DD-PBE0 on HSE06 geometries predicts that C on O's site next to Nb on Hf's site in monoclinic HfO2 in P21/c (charge 0, spin 1/2, on the O site with 4 Hf at a mean 2.20 Å, about C1 symmetry, nucleus: Hf with 6 O at 2.03 to 2.28 Å and 1 C at 2.26 Å, 2.26 Å from the atom with the most spin) (remark: hardly checked against measurements for such a metal; this charge is never the stable one; the isotropic part lacks core polarization) has an A_iso(¹⁷⁷Hf) of 29.4 MHz and an axial part (A∥ − A_iso)/2 of the ¹⁷⁷Hf hyperfine tensor of 4.46 MHz.